Simulation summary

| crystal | space group | system | theory | distance from the C atom to its nearest neighbour, Ru (charge 0) [Å] | displacement of the C atom from the lattice site (charge 0) [Å] |
|---|---|---|---|---|---|
| FeSi-type RuSi | No. 198 | C_Si center | HSE06 | 2.10 | 0.26 |